Simulation summary

Q: What does r²SCAN+rVV10 give for triclinic C$_{20}$H$_{28}$CuN$_{10}$O$_{8}$ (P$\bar{1}$, triclinic)?
A: The number of 2p electrons per nitrogen atom in filled states is 3.0, the DOS-weighted average of E − E$_{VBM}$ over occupied N 2p states is -5.70 eV, the number of 1s electrons per hydrogen atom in filled states is 0.7 and the DOS-weighted average of E − E$_{VBM}$ over occupied H 1s states is -6.32 eV.

Q: What does r2SCAN give for Ti6IrSn (Amm2)?
A: The theoretical band gap is 0.00 eV.

Q: What does r2SCAN give for cubic InSc$_{3}$O (Pm$\bar{3}$m, cubic)?
A: The absorption cross section per unit volume of a small sphere in water from 400 to 700 nm is 17 μm²/μm³ and the absorption cross section per unit volume of a small sphere in water from 700 to 1350 nm is 4.2 μm²/μm³.

Task: estimate the r2SCAN result for hexagonal AgMg$_{2}$ (P$\bar{6}$2m, hexagonal).
Answer: Ag 4d partial density of states at the Fermi level per eV per Ag atom 0.023

Task: estimate the r²SCAN+rVV10 result for orthorhombic SiNCl (Pca2$_{1}$, orthorhombic).
Answer: NN Si–N separation 1.72 Å and NN Si–Cl separation 2.03 Å

Q: What does r²SCAN+rVV10 give for Pb2OICl (Cmme)?
A: The average Bader charge of Pb is 1.27 e, the average Bader charge of O is -1.24 e, the average Bader charge of I is -0.62 e and the average Bader charge of Cl is -0.68 e.

Task: estimate the r2SCAN result for tetragonal InPtAu$_{2}$ (I$\bar{4}$m2, tetragonal).
Answer: DOS at the Fermi level 0.31 per eV per atom

Task: estimate the r²SCAN+U shifted to the HSE06 gap result for monoclinic CdFeS$_{2}$O$_{8}$ (C2/m, monoclinic).
Answer: long-wavelength refractive index 1.70, ion-clamped dielectric constant 2.90, refractive index at 589 nm 1.72, optical anisotropy Δn in the long-wavelength limit 0.027, Δn at 589 nm 0.028 and Abbe number (ν$_{d}$) 57